First-principles data

We ran LDA (VWN) on ReVS2Se2 (P3m1) (at 1.5 GPa) and found that its N(E) within ~0.2 eV of E_F is 0.839 states/eV per atom.

We ran revPBE on Hf3Nb2C5 (I4/mmm) and found that its N(E) within ~0.2 eV of E_F is 0.279 states/eV per atom.

We ran PBE+D3(BJ) on AlIn3N2As2 (Pm) and found that its N(E) within ~0.2 eV of E_F is 0.133 states/eV per atom.

We ran LDA on α-SnO (-1.6% biaxial strain parallel to (001)) and found that its N(E) within ~0.2 eV of E_F is 0.076 states/eV per atom, its strain energy is 5.343 meV atom⁻¹ and its ⟨σ_∥⟩ (tension positive) is -3.205 GPa.

When osbornite (TiN) is calculated with PBEsol+SOC, the N(E) within ~0.2 eV of E_F is 0.420 states/eV per atom and the Fermi velocity averaged over the Fermi surface is 7.095 10⁵ m/s.

When fluorite-type CoSi2 (shear strain of +3% between the [001] and [110] directions) is calculated with LDA, the N(E) within ~0.2 eV of E_F is 0.337 states/eV per atom, the Fermi velocity averaged over the Fermi surface is 7.457 10⁵ m/s, the strain energy is 3.544 meV atom⁻¹ and the tangential stress is 2.982 GPa.

When Ni2AsSb (P-6m2) (uniaxial [11-20] strain of +3%) is calculated with r2SCAN, the N(E) within ~0.2 eV of E_F is 0.494 states/eV per atom, the Fermi velocity averaged over the Fermi surface is 6.013 10⁵ m/s, the strain energy is 6.016 meV atom⁻¹ and the axial stress under uniaxial loading (tensile positive) is 4.015 GPa.

We ran r2SCAN on AgZn (Fd-3m) and found that its N(E) within ~0.2 eV of E_F is 0.237 states/eV per atom and its Fermi velocity averaged over the Fermi surface is 14.77 10⁵ m/s.

When TmLi2In (Fm-3m) (at the lattice parameters of TmAu2In) is calculated with PBEsol, the N(E) within ~0.2 eV of E_F is 2.496 states/eV per atom, the Fermi velocity averaged over the Fermi surface is 0.914 10⁵ m/s, the spin polarization P close to the Fermi level is -84.68 %, the shear modulus (VRH average) is 24.39 GPa, the VRH-averaged elastic modulus E is 58.90 GPa and the elastic stiffness constant C11 is 54.26 GPa.

When PbSi2CGe2 (P3m1) is calculated with r2SCAN, the N(E) within ~0.2 eV of E_F is 0.220 states/eV per atom.

We ran PBE+rVV10L on AgCu2Sn (Pmn2_1) and found that its N(E) within ~0.2 eV of E_F is 0.285 states/eV per atom.

We ran r2SCAN on Nb2MoN3 (P-6m2) and found that its N(E) within ~0.2 eV of E_F is 0.371 states/eV per atom.

When TiPt3Si4 (Pm) (-1.5% biaxial strain parallel to (001)) is calculated with PBEsol (remark: doubtful: the average over energy may be far from the value at the Fermi level itself, and can even change the other way), the N(E) within ~0.2 eV of E_F is 0.567 states/eV per atom.

We ran PBEsol on FeCu2 (Fm-3m) and found that its N(E) within ~0.2 eV of E_F is 0.884 states/eV per atom, its spin polarization P close to the Fermi level is -62.03 % and its max. atomic spin moment m_s is 2.649 μB.

We ran r2SCAN+rVV10 on MoAs (I4_1md) (+1% biaxial strain in (001), no Poisson relaxation) and found that its N(E) within ~0.2 eV of E_F is 0.649 states/eV per atom and its Fermi velocity averaged over the Fermi surface is 3.691 10⁵ m/s.

When NbN (P63mc) is calculated with LDA, the N(E) within ~0.2 eV of E_F is 0.295 states/eV per atom and the Fermi velocity averaged over the Fermi surface is 3.149 10⁵ m/s.

When MoVSTe3 (P3m1) is calculated with r2SCAN+rVV10, the N(E) within ~0.2 eV of E_F is 0.200 states/eV per atom, the spin polarization P close to the Fermi level is 43.28 % and the max. atomic spin moment m_s is 1.132 μB.

We ran PBEsol on WMoCuAl5 (P4/mmm) (-0.8% biaxial strain parallel to (001)) (remark: doubtful) and found that its N(E) within ~0.2 eV of E_F is 0.128 states/eV per atom.

We ran optB88-vdW on GaAlSe3 (Imma) (on the lattice of GaAlS3) and found that its N(E) within ~0.2 eV of E_F is 0.166 states/eV per atom.

When VMoZn6 (P4/mmm) (+2.4% biaxial strain parallel to (100)) is calculated with PBEsol, the N(E) within ~0.2 eV of E_F is 0.323 states/eV per atom, the strain energy is 8.925 meV atom⁻¹ and the ⟨σ_∥⟩ (tension positive) is 4.941 GPa.

When BaSrHgAs2 (P3m1) is calculated with LAK (remark: doubtful), the N(E) within ~0.2 eV of E_F is 0.066 states/eV per atom.

When TaMoN2 (P-6m2) is calculated with LDA, the N(E) within ~0.2 eV of E_F is 0.441 states/eV per atom and the Fermi velocity averaged over the Fermi surface is 4.898 10⁵ m/s.

When MgNi2In (Fm-3m) (at the lattice parameters of MgAg2In) is calculated with PBEsol, the N(E) within ~0.2 eV of E_F is 0.772 states/eV per atom, the Fermi velocity averaged over the Fermi surface is 4.829 10⁵ m/s, the max. atomic spin moment m_s is 0.000 μB, the unscreened plasma energy averaged over polarisation directions is 5.590 eV and the orientation-averaged ρλ product is 8.800 10⁻¹⁶ Ω m².

When RuVO4 (Cmmm) is calculated with SCAN, the N(E) within ~0.2 eV of E_F is 0.564 states/eV per atom.

We ran PBEsol on Pd4Pt2Si3 (Amm2) and found that its N(E) within ~0.2 eV of E_F is 0.190 states/eV per atom.

When MoB4 (Immm) is calculated with PBEsol, the N(E) within ~0.2 eV of E_F is 0.080 states/eV per atom.

When Ge2SbAuTe5 (P3m1) is calculated with PBE, the N(E) within ~0.2 eV of E_F is 0.580 states/eV per atom.

We ran r2SCAN+rVV10 on HfPdSi4 (F222) (pressurized to 20 GPa) and found that its N(E) within ~0.2 eV of E_F is 0.421 states/eV per atom.

We ran SCAN on HfSe2 (Fm-3m) (remark: doubtful) and found that its N(E) within ~0.2 eV of E_F is 0.245 states/eV per atom and its Fermi velocity averaged over the Fermi surface is 5.099 10⁵ m/s.

We ran PBE on Ru3Pt (Pm-3m) and found that its N(E) within ~0.2 eV of E_F is 1.074 states/eV per atom, its Fermi velocity averaged over the Fermi surface is 5.762 10⁵ m/s, its shear modulus (VRH average) is 183.2 GPa, its VRH-averaged elastic modulus E is 456.9 GPa, its elastic stiffness constant C11 is 482.0 GPa and its elastic stiffness constant C12 is 210.9 GPa.

We ran optB88-vdW on Ba2Sn2O5Te (I422) (pressurized to 2 GPa) and found that its N(E) within ~0.2 eV of E_F is 0.173 states/eV per atom.

When Si4Ge3Sn (P3m1) is calculated with PBEsol, the N(E) within ~0.2 eV of E_F is 0.094 states/eV per atom.